First-principles data

When an O atom (neighbours Zn at 1.98 Å (which has 4 O), Zn at 1.99 Å (4 O), In at 2.08 Å (5 O), In at 2.38 Å (4 O); 3.69 Å from the defect) at an O vacancy holding one H (charge -1; as H on metal; the missing O was bonded to 3 In and 1 Zn; nearest metals In at 1.7 Å, Zn at 2.0 Å, In at 2.5 Å, In at 2.7 Å and In at 2.8 Å) in amorphous InGaZnO4 of low density (5.53 g/cm³) is calculated with LAK on r²SCAN geometries (remark: such values missed their lab check; a learned potential made the glass; it may ionize in a larger cell; metals trap two of the electrons, and in HSE06 such forms are almost never as stable as charge +1), the ¹⁷O quadrupolar coupling constant C_Q is 2.57 MHz and the asymmetry η_Q of the quadrupole coupling tensor is 0.25.